At the r²SCAN ΔSCF on r²SCAN+rVV10 geometries level, a C atom (in C12H33N4Ti; bonded to 2 H, N and C; C-N 1.46 Å, C-C 1.53 Å; one of 3 alike) of reacted Ti(NEtMe)4 (turned into C12H33N4Ti (with H from the slab, on O)) on α-cristobalite SiO2(101) with 4.9 single silanols per nm² (coverage 0.61 per nm²) (remark: not checked against measurements; other products may be lower) shows a core-level C 1s binding-energy shift (relative to C bonded to 2 H, N and C in gaseous Ti(NEtMe)4) of 0.02 eV, an initial-state part of the C 1s shift (relative to C bonded to 2 H, N and C in gaseous Ti(NEtMe)4) of 0.65 eV and a final-state (screening) part of the C 1s shift (relative to C bonded to 2 H, N and C in gaseous Ti(NEtMe)4) of -0.63 eV.
At the r²SCAN ΔSCF on r²SCAN+rVV10 geometries level, a C atom (bonded to 3 H and C) of intact adsorbed EtSH on Ru(0001) with one hcp-bound O atom per four top-layer Ru atoms (2×2 periodicity) (adsorbate coverage of 0.99 per nm²) (remark: not checked against measurements) shows a core-level C 1s binding-energy shift (relative to C bonded to 3 H and C in gaseous EtSH, after adding the adsorbate-free surface's work function) of -0.95 eV, an initial-state part of the C 1s shift (relative to C bonded to 3 H and C in gaseous EtSH, after adding the adsorbate-free surface's work function) of 0.95 eV and a final-state (screening) part of the C 1s shift (relative to C bonded to 3 H and C in gaseous EtSH, after adding the adsorbate-free surface's work function) of -1.90 eV.